We ran r2SCAN meta-GGA on Hf$_{12}$Al$_{3}$Sn [P4/mmm, No. 123] and found that its bare intraband plasma frequency ħω_p is 2.96 eV, its smallest principal Drude plasma energy ħω_p is 2.64 eV, its lowest-energy plasmon is 16.87 eV, its plasmonic figure of merit −ε′/ε″ at 633 nm is 0.01, its solar energy absorption of an opaque layer is 39 % and its visible transmittance T$_{vis}$ at a film thickness of 10 nm is 19 %.

We ran HSE06 hybrid DFT on RhGeSbO$_{6}$ [P-31c, No. 163] and found that its computed direct gap E$_{g}$^dir is 2.90 eV, its computed band gap including spin-orbit coupling is 2.82 eV and its computed minimum vertical band gap in the presence of SOC is 2.92 eV.

We ran r2SCAN meta-GGA on Sc2Co2Ge2C [C2/m] and found that its Sc 3d partial density of states at the Fermi level per eV per Sc atom is 0.66, its Co 3d partial density of states at the Fermi level per eV per Co atom is 0.82, its Ge 4s partial density of states at the Fermi level per eV per Ge atom is 0.016, its Ge 4p partial density of states at the Fermi level per eV per Ge atom is 0.22 and its C 2p partial density of states at the Fermi level per eV per C atom is 0.22.

When Ti$_{4}$Pt$_{5}$Zn [P4/mmm, No. 123] is calculated with r2SCAN meta-GGA, the density of states at the Fermi energy is 0.45 per eV per atom.

We ran r2SCAN meta-GGA on NaLi$_{2}$ZnF$_{6}$ [C2/c, No. 15] and found that its magnitude of e²qQ/h at the Li site is 0.093 MHz, its max. NQR freq. (Li) is 0.047 MHz, its EFG V$_{zz}$ (Zn) is 11.5 ×10²¹ V/m², its EFG asymmetry (Zn) is 0.02, its magnitude of e²qQ/h at the Zn site is 34.0 MHz and its max. NQR freq. (Zn) is 10.2 MHz.

We ran r2SCAN meta-GGA on Zr3AgZn2 [P4/mmm] and found that its cell volume per atom is 18.9 Å^3/atom.

When Cu$_{3}$Mn(SeO$_{3}$)$_{4}$ [P-1, No. 2] is calculated with r2SCAN+U, the number of 3d electrons per copper atom in filled states is 9.2, the VBM-referenced center of mass of the occupied Cu 3d partial DOS is -4.45 eV, the number of 3d electrons per manganese atom in filled states is 5.1, the VBM-referenced center of mass of the occupied Mn 3d partial DOS is -2.80 eV, the number of 4p electrons per selenium atom in filled states is 2.0 and the VBM-referenced center of mass of the occupied Se 4p partial DOS is -5.97 eV.

When C$_{20}$H$_{15}$NS [P2$_{1}$, No. 4] is calculated with HSE06 hybrid DFT, the computed E$_{gap}$ is 3.35 eV.

We ran r2SCAN meta-GGA on La$_{3}$IrAu [Cmcm, No. 63] and found that its formation energy per atom is -0.77 eV per atom.

When Sc$_{5}$Ge$_{2}$Sb$_{2}$ [Cmce, No. 64] is calculated with r2SCAN meta-GGA, the number of 5s electrons per antimony atom in filled states is 1.6, the occupied Sb 5s band center relative to the Fermi level is -9.87 eV, the number of 5p electrons per antimony atom in filled states is 4.0 and the occupied Sb 5p band center relative to the Fermi level is -3.05 eV.

When Sr$_{7}$CaMn$_{5}$Ti$_{3}$O$_{24}$ [Cm, No. 8] is calculated with r2SCAN+U, the conduction-band effective mass is 0.45 m₀.

When sodium orthoplumbate [P-1, No. 2] is calculated with r2SCAN meta-GGA, the hole mass m$_{h}$ at 12 degrees from [111] is 9.5 m₀, the hole mass m$_{h}$ at 14 degrees from [1−10] is 14 m₀ and the hole mass m$_{h}$ at 15 degrees from [11−1] is 16 m₀.

When IrPd$_{5}$ [P-6m2, No. 187] is calculated with r2SCAN meta-GGA, the width of the photon-energy range with hyperbolic dispersion is 0.00 eV and the mean ε2 over 800–2500 nm (interband only, no Drude term) is 57.

When infinite-layer barium cuprate is calculated with r2SCAN meta-GGA, the elastic modulus c$_{11}$ is 207 GPa, the elastic modulus c$_{12}$ is 101 GPa, the elastic modulus c$_{13}$ is 57.4 GPa, the elastic modulus c$_{33}$ is 179 GPa, the elastic modulus c$_{44}$ is 55.0 GPa and the elastic modulus c$_{66}$ is 85.9 GPa.

We ran r2SCAN+U on SrLa$_{2}$Mn$_{2}$O$_{7}$ [I4/mmm, No. 139] and found that its mean ε2 over 800–2500 nm (interband only, no Drude term) is 4.1.

When ZnPtTeO6 [P-31c] is calculated with r2SCAN meta-GGA, the EFG V$_{zz}$ (Zn) is -0.42 ×10²¹ V/m², the EFG asymmetry (Zn) is 0.00, the magnitude of e²qQ/h at the Zn site is 1.25 MHz, the max. NQR freq. (Zn) is 0.374 MHz, the EFG V$_{zz}$ (Te) is 7.14 ×10²¹ V/m² and the EFG asymmetry (Te) is 0.00.

When Ti$_{3}$TaFe$_{8}$ [R3m, No. 160] is calculated with r2SCAN meta-GGA, the density of states at the Fermi energy is 0.61 per eV per atom.

We ran HSE06 hybrid DFT on sodium hexafluorocobaltate(III) [P2$_{1}$/c, No. 14] and found that its computed E$_{gap}$ is 4.17 eV.

We ran r2SCAN+rVV10 on C$_{17}$H$_{11}$CoN$_{3}$O$_{4}$ [Pc, No. 7] and found that its formation energy per atom is -0.21 eV per atom.

When Na$_{2}$LiI$_{3}$ [Immm, No. 71] is calculated with r2SCAN shifted to the HSE06 gap+SOC, the direct absorption edge (α = 1 μm⁻¹) is 4.59 eV, the computed E$_{onset}$ − E$_{g}$ is 0.05 eV, the direct absorption edge (α = 10 μm⁻¹) is 5.60 eV, the direct absorption coefficient at 589 nm is 0.00 per μm and the ideal solar conversion efficiency of a 0.5 micron thick PV cell without phonon-assisted absorption is 0.0 %.

When YCo$_{9}$Si$_{4}$ [I4/mcm, No. 140] is calculated with r2SCAN meta-GGA, the magnetic moment on the yttrium atom is -0.06 Bohr magnetons and the magnetic moment on the silicon atom is -0.05 Bohr magnetons.

We ran r2SCAN meta-GGA on La2AgAl3 [Cm] and found that its imaginary part of the dielectric constant due to interband transitions at 3 eV is 13 and its imaginary part of the dielectric constant due to interband transitions at 5 eV is 7.3.

We ran r2SCAN meta-GGA on PrGdCu$_{2}$O$_{2}$S$_{2}$ [P4mm, No. 99] and found that its net magnetic moment excluding Pr 4f moments is 0.00 μB per formula unit.

We ran r2SCAN shifted to the HSE06 gap on KSc(SO4)2 [C2/m] and found that its direct absorption edge (α = 1 μm⁻¹) is 6.64 eV, its computed E$_{onset}$ − E$_{g}$ is 0.16 eV, its direct absorption edge (α = 10 μm⁻¹) is 6.85 eV, its direct absorption coefficient at 589 nm is 0.00 per μm and its ideal solar conversion efficiency of a 0.5 micron thick PV cell without phonon-assisted absorption is 0.0 %.

We ran r2SCAN meta-GGA on NbIrZn [Cmcm, No. 63] and found that its density of states at the Fermi energy is 0.46 per eV per atom.

When BiMn$_{2}$O$_{5}$ [Pbam, No. 55] is calculated with r2SCAN+U shifted to the HSE06 gap, the computed E$_{onset}$ − E$_{g}$ is 0.13 eV, the direct absorption edge (α = 10 μm⁻¹) is 2.94 eV, the direct absorption coefficient at 589 nm is 0.00 per μm and the ideal solar conversion efficiency of a 0.5 micron thick PV cell without phonon-assisted absorption is 8.7 %.

We ran r2SCAN meta-GGA on MnCo$_{6}$Al$_{5}$ [Cmmm, No. 65] and found that its largest sphere-integrated spin magnetic moment is 3.20 Bohr magnetons.

When La7CuBr12 [R-3] is calculated with r2SCAN+rVV10, the Drude plasma energy ħΩ_p is 1.05 eV, the root mean square (RMS) electron velocity on the Fermi surface is 1.78 ×10⁵ m/s, the ρλ is 91.4 ×10⁻¹⁶ Ω m², the minimum unscreened plasma frequency is 0.54 eV, the ħω_p (max) is 1.65 eV and the best-axis ρλ is 41.5 ×10⁻¹⁶ Ω m².

We ran r2SCAN meta-GGA on Ca$_{2}$Ag$_{2}$Au$_{3}$ [C2/m, No. 12] and found that its number of 4d electrons per silver atom in filled states is 9.9, its occupied Ag 4d band center relative to the Fermi level is -4.75 eV, its number of 5d electrons per gold atom in filled states is 9.8 and its occupied Au 5d band center relative to the Fermi level is -4.58 eV.

We ran r2SCAN meta-GGA on ZnTaO$_{3}$F [P-1, No. 2] and found that its elastic modulus c$_{45}$ is -2.2 GPa, its elastic modulus c$_{46}$ is -1.2 GPa and its elastic modulus c$_{56}$ is 4.1 GPa.

When InSnF$_{3}$ [Cmcm, No. 63] is calculated with r2SCAN+rVV10 shifted to the HSE06 gap, the refractive index in the long-wavelength limit is 2.12, the high-frequency dielectric constant ε$_{∞}$ is 4.50, the 589 nm refractive index is 2.31, the Δn(λ → ∞) is 0.217, the birefringence (λ = 589 nm) is 0.426 and the direct absorption edge (α = 1 μm⁻¹) is 2.52 eV.

We ran r2SCAN+SOC on Cs2CuH5 [I4mm] and found that its spin-splitting energy ΔE (VB) is 1 meV and its conduction-band spin splitting is 0.00 meV.